Computed values

compound; method; remark; result
52SnO2·32ZnO·16WO3 glass; r²SCAN+rVV10; a learned potential made the glass; "average Z*(O) -2.02 e; average Z*(Sn) 4.11 e; average Z*(W) 5.22 e; average Z*(Zn) 2.28 e"
B5C90N5 glass (mass density 3.092 g cm⁻³); r²SCAN+rVV10; a learned potential made the glass; "average Z*(B) 1.07 e; average Z*(C) 0.02 e; average Z*(N) -1.43 e"
Ge36Te14S50 glass; r²SCAN+rVV10; a learned potential made the glass; "average Z*(Ge) 2.38 e; average Z*(S) -1.56 e; average Z*(Te) -0.54 e"
Si5Te49Se46 glass; r²SCAN+rVV10; a learned potential made the glass; "average Z*(Se) -1.06 e; average Z*(Si) 2.50 e; average Z*(Te) 0.75 e"
46.4GeO2·29.8TiO2·10.5Nb2O5·13.3HfO2 glass; r²SCAN+rVV10; a learned potential made the glass; "average Z*(Ge) 3.82 e; average Z*(Hf) 5.06 e; average Z*(Nb) 5.53 e; average Z*(O) -2.16 e; average Z*(Ti) 4.79 e"
47.7La2O3·34.4SiO2·8.6Al2O3·9.4ZrO2 glass; r²SCAN+rVV10; a learned potential made the glass; "average Z*(Al) 2.71 e; average Z*(La) 4.04 e; average Z*(O) -2.29 e; average Z*(Si) 3.17 e; average Z*(Zr) 4.70 e"
Ta28.57O71.43 glass; r²SCAN+rVV10; a learned potential made the glass; "average Z*(O) -2.54 e; average Z*(Ta) 6.35 e"
93.6SiO2·6.4Al2O3 glass; r²SCAN+rVV10; "a learned potential made the glass; the cells have voids"; "average Z*(Al) 2.58 e; average Z*(O) -1.61 e; average Z*(Si) 3.20 e"